Calculations on a surface Si atom (bonded to 3 Si, and to C of the adsorbate; 0.2 Å below the adsorbate-free surface's top heavy atom) beside reacted GaEt3 (split into C4H10Ga (on Si) and C2H5 (on Si)) on Si(100)-p(2×2) (clean, buckled dimers) (adsorbed at a surface density of 0.85 × 10¹⁴ per cm²) with r2SCAN+rVV10 (remark: other products may be lower) yield a shortest Si-Si bond distance of 2.38 angstrom, a d_max(Si–Si) of 2.42 angstrom and a distance from surface Si to the bonded C atom of the adsorbate of 1.89 angstrom.